Computed values

r2SCAN+rVV10 run on C26H26S2 in P-1, pressurized to 2 GPa (remark: doubtful) finished: hole eff. mass (directional harmonic avg.) = 1.394 mₑ
TASK run on RbTiPO5 in Pna21, at 10 GPa (remark: doubtful) finished: hole eff. mass (directional harmonic avg.) = 1.740 mₑ
HSE06+D3(BJ) run on C2I4O2Pt2 in C2/c, biaxially strained by -0.75% in the (001) plane (remark: doubtful) finished: hole eff. mass (directional harmonic avg.) = 1.839 mₑ
DFT-PBEsol run on Cd3AsCl2Br in Pm finished: hole eff. mass (directional harmonic avg.) = 0.222 mₑ
AM05 run on ordered Cs0.75Na0.25Te in Immm (remark: doubtful: the gap is so narrow that the bands may be inverted) finished: hole eff. mass (directional harmonic avg.) = 0.982 mₑ
DFT-r2SCAN run on S2Se2SnZr in P-4, (110) in-plane biaxial strain of +2.4%, no out-of-plane cell relaxation (remark: doubtful) finished: hole eff. mass (directional harmonic avg.) = 2.581 mₑ
DFT-PBEsol run on AlBGaP3 in Cm finished: hole eff. mass (directional harmonic avg.) = 0.283 mₑ, isotropic shear modulus μ (Hill approximation) = 66.23 GPa, Hill-averaged Young's modulus = 163.9 GPa, Poisson's ratio (Voigt–Reuss–Hill average) = 0.237, Vickers hardness HV from an empirical formula = 10.00 GPa
DFT-PBEsol run on InGa2Al3P6 in P3m1 finished: hole eff. mass (directional harmonic avg.) = 0.364 mₑ, isotropic shear modulus μ (Hill approximation) = 43.62 GPa, Hill-averaged Young's modulus = 111.1 GPa, stiffness matrix element C11 = 145.0 GPa, stiffness matrix element C12 = 55.48 GPa
r2SCAN+rVV10 run on CF3I in Cmce, pressurized to 1.5 GPa finished: hole eff. mass (directional harmonic avg.) = 1.380 mₑ
MS2 run on I6K2RbTl3 in C2/m finished: hole eff. mass (directional harmonic avg.) = 1.263 mₑ
DFT-r2SCAN run on BrClIn2O6 in R3m finished: hole eff. mass (directional harmonic avg.) = 2.145 mₑ, isotropic shear modulus μ (Hill approximation) = 7.50 GPa, Hill-averaged Young's modulus = 19.96 GPa, stiffness matrix element C11 = 42.35 GPa, stiffness matrix element C12 = 19.81 GPa
GAM run on SrHfPb2O6 in F-43m (remark: doubtful) finished: hole eff. mass (directional harmonic avg.) = 1.576 mₑ
DFT-r2SCAN run on AsBiCa2OSr2 in I4mm, biaxially strained by +1.5% in the (110) plane (remark: doubtful) finished: hole eff. mass (directional harmonic avg.) = 0.317 mₑ
optB88-vdW run on O7SrTi2Zr in C2 (remark: doubtful) finished: hole eff. mass (directional harmonic avg.) = 3.106 mₑ
vdW-DF-cx run on Y4S3O4 in Amm2, at 3 GPa finished: hole eff. mass (directional harmonic avg.) = 0.895 mₑ
r2SCAN+D3(BJ) run on C9H5F3MoO3 in P1, pressurized to 8 GPa (remark: doubtful) finished: hole eff. mass (directional harmonic avg.) = 4.581 mₑ
DFT-r2SCAN run on Mg2O4Si in P-3m1, biaxially strained by -0.8% in the (0001) plane finished: hole eff. mass (directional harmonic avg.) = 3.429 mₑ, strain energy per atom = 1.284 meV atom⁻¹, mean biaxial stress (tension positive) = -2.086 GPa
r2SCAN+rVV10 run on ordered W0.75Mo0.25S2 in Imm2, pressurized to 2 GPa finished: hole eff. mass (directional harmonic avg.) = 0.627 mₑ
DFT-PBEsol run on GeHg2P4Si in I-4 finished: hole eff. mass (directional harmonic avg.) = 0.136 mₑ
SCAN run on O6ScSn2Ta in Fm-3m finished: hole eff. mass (directional harmonic avg.) = 0.408 mₑ, optical transition energy (median) = 5.560 eV
DFT-r2SCAN run on Ga4O8Ti in C2/m, pressurized to 6 GPa finished: hole eff. mass (directional harmonic avg.) = 3.189 mₑ
AK13 run on Ac2O4Zn in I4/mmm finished: hole eff. mass (directional harmonic avg.) = 0.766 mₑ
rVV10 run on AtBr2Cl in Cmc21 (remark: doubtful: it relaxed to a cell whose proportions differ from the given one's by over 8%) finished: hole eff. mass (directional harmonic avg.) = 1.300 mₑ
WC run on AuCs in Pm-3m finished: hole eff. mass (directional harmonic avg.) = 0.138 mₑ